DFT results

Sn₃Se₃S [P2₁/m] was studied in r2SCAN+rVV10, where its ratio of bulk to shear moduli (K/G) equals 1.82, its longitudinal speed of sound equals 3.22 km/s, its transverse sound velocity equals 1.81 km/s, its Debye sound velocity v_D equals 2.02 km/s, its Debye temp. equals 202 K and its minimum lattice thermal conductivity κ_min equals 0.43 W m-1 K-1.
Within r²SCAN, BaCuGa₃ [Cmcm] (remark: metallic, and in good metals electrons carry most of the heat) is found to have a ratio of bulk to shear moduli (K/G) of 1.90, a longitudinal speed of sound of 3.96 km/s, a transverse sound velocity of 2.20 km/s, a Debye sound velocity v_D of 2.45 km/s, a Debye temp. of 264 K and a minimum lattice thermal conductivity κ_min of 0.61 W m-1 K-1.
SrRu₂Ga₃ [Cmcm] was studied in r²SCAN (remark: metallic, and in good metals electrons carry most of the heat), where its ratio of bulk to shear moduli (K/G) equals 2.70, its longitudinal speed of sound equals 4.56 km/s, its transverse sound velocity equals 2.27 km/s, its Debye sound velocity v_D equals 2.55 km/s, its Debye temp. equals 285 K and its minimum lattice thermal conductivity κ_min equals 0.72 W m-1 K-1.
VFe5Al4 [P4/mmm] was studied in r²SCAN (remark: metallic, and in good metals electrons carry most of the heat), where its ratio of bulk to shear moduli (K/G) equals 1.66, its longitudinal speed of sound equals 7.00 km/s, its transverse sound velocity equals 4.05 km/s, its Debye sound velocity v_D equals 4.49 km/s, its Debye temp. equals 578 K and its minimum lattice thermal conductivity κ_min equals 1.6 W m-1 K-1.